Computed values

At the GGA-PBEsol level, monoclinic ordered Hf0.5Ti0.5O2 (Pc) (remark: doubtful) shows a hole mass (harmonic mean over directions) of 2.635 m_e. According to MACE-MPA-0 (machine-learned potential), cubic MnIr2Zn intermetallic (Fm-3m) (remark: not the ground state) has a formation energy of -0.22 eV/atom.